DFT results

With HSE06, we obtain for a neutral missing P atom (v_P) (site 3 of 8) in ordered In0.375Al0.625P (R3m) (48-atom cell) a calculated energy gap between occupied and unoccupied states of 0.000 eV and a highest spin magnetic moment among all atomic sites of 0.115 μ_B.
Calculations on a neutral In antisite on the Al site (In_Al) (next to 4 P) in In5Al2P4Sb3 (Cm) (42-atom cell) with HSE06 yield a calculated energy gap between occupied and unoccupied states of 0.166 eV.
With HSE06, we obtain for Mo substituting for Hg (Mo_Hg) in stannite-type Cu2HgSiTe4 (1 in 4) (remark: doubtful: the moment doesn't fit the electron count, so bands are partly filled on this k-mesh) a calculated energy gap between occupied and unoccupied states of 0.000 eV, a total spin moment per cell of 2.25 μ_B and a highest spin magnetic moment among all atomic sites of 2.020 μ_B.
Calculations on Ga6AlAs4Sb3 (Cm) with PBEsol+D3 yield a calculated energy gap between occupied and unoccupied states of 0.000 eV.